HISS run on near-interfacial V_O in an amorphous ZrO2/Al2O3 bilayer, both layers amorphous, 1.8 Å deep in a-ZrO2, measured from interface 1 (remark: one site in one model; the glass itself may hold the carrier; a lower structure may be missing; the same calculation in HSE06 missed its lab check) finished: (+2/+1) charge transition level above the a-ZrO2 VBM = 5.10 eV